First-principles data

[HSE06] CaMgLaAg in P4mm, neutral La vacancy, 32-atom cell: density of states within about 0.4 eV of the Fermi level = 0.657 states/eV per atom